| Compound | Space group | Theory | Result |
|---|---|---|---|
| Cd2HF10P | P-1 | r2SCAN with spin–orbit coupling | r²SCAN bandgap including SOC 4.84 eV |
| Cu2CaO4 | Pmna | HSE | calculated E_gap 2.5 eV |
| VTa4Ti2 | P-1 | r²SCAN | nearest-neighbour Ti–V distance 2.68 angstrom; nearest-neighbour Ta–V distance 2.74 angstrom |
| GaZnRh4Fe2 | P4/mmm | r²SCAN | ε_1 at 633 nm 9.8; absorptive part ε_2 of the complex permittivity for 633 nm light 32 |
| TaPb2Na3Se6 | C2/m | r2SCAN+rVV10 | mean Bader charge on sodium atoms 0.86 e; mean Bader charge on lead atoms 0.95 e; mean Bader charge on tantalum atoms 2.00 e; mean Bader charge on selenium atoms -1.08 e |
| InMg5Ba6 | Immm | r²SCAN | interband ε_2 at 3 eV 6.4; interband ε_2 at 5 eV 2.2 |
| Cr4AlS8 | F-43m | r²SCAN | spectral reflectance R(λ) at 450 nm 31 %; spectral reflectance R(λ) at 550 nm 32 %; spectral reflectance R(λ) at 633 nm 30 %; spectral reflectance R(λ) at 650 nm 30 % |
| BaPd2Ge2 | Cmcm | r²SCAN | mean Bader charge on barium atoms 1.35 e; mean Bader charge on palladium atoms -0.58 e; mean Bader charge on germanium atoms -0.09 e |